crystal & symmetry & functional & remark & mean atomic volume [Å3/atom] \\
\hline
Mg₂PdAg & P4/mmm, tetragonal & OFR2 & - & 16.5 \\
MgMn2Hg2Te5 & Imm2 & r2SCAN meta-GGA & not the ground state & 33.7 \\